Simulation summary

Calculations on Cl substituting for Co at the coincidence interface of B20 CoSi(001) with TiN(001) (one solute atom per 0.77 nm², matched at 4:9 surface cells, rotated by 0°, TiN strained by -2.4% and -2.4%) with RPBE (remark: not checked against measurements; an idealized interface, with no sites tried inside the TiN; the interface was relaxed in a higher electronic state; the solute relaxes over 1 Å off that site) yield an E_seg,min (from a substitutional site in bulk CoSi, negative if bound) of -3.94 eV.